At the rev-vdW-DF2 level, the reaction C5H6* → C5H5* + H* on the Ru(10-15) surface shows a r(C···H) of the scissile bond in the transition structure of 1.44 angstrom, an absolute value of the transition-state imaginary frequency, frozen slab of 792 cm⁻¹, a total net Bader charge of the adsorbed species in the TS geometry of -0.27 e and a ΔZPE‡ (forward) of -0.14 eV. According to rev-vdW-DF2, formation of cyclo[C(CH2CH3)CH2CH2CH2CH2]* and H* from cyclo[CH(CH2CH3)CH2CH2CH2CH2]* on the Ir(211) facet has a r(C···H) of the scissile bond in the transition structure of 1.52 angstrom, an absolute value of the transition-state imaginary frequency, frozen slab of 643 cm⁻¹, a total net Bader charge of the adsorbed species in the TS geometry of 0.12 e and a ΔZPE‡ (forward) of -0.09 eV. At the rev-vdW-DF2 level, the reaction Rh(acac)3* → Rh(CH3C(O)CHC(CH2)O)(acac)2* + H* on Rh(111) precovered with 5.7 CO per nm² (1.57 nm² cell, acac: acetylacetonate) shows a r(C···H) of the scissile bond in the transition structure of 1.44 angstrom, an absolute value of the transition-state imaginary frequency, frozen slab of 669 cm⁻¹, a total net Bader charge of the adsorbed species in the TS geometry of -0.16 e and a ΔZPE‡ (forward) of -0.13 eV. At the rev-vdW-DF2 level, the reaction MoH2Cp2* → MoH2(cyclo[CCHCHCHCH])(Cp)* + H* on Mo(321) (remark: it probably has a faster way to split) shows a r(C···H) of the scissile bond in the transition structure of 1.58 angstrom, an absolute value of the transition-state imaginary frequency, frozen slab of 1028 cm⁻¹, a total net Bader charge of the adsorbed species in the TS geometry of -2.28 e and a ΔZPE‡ (forward) of -0.19 eV.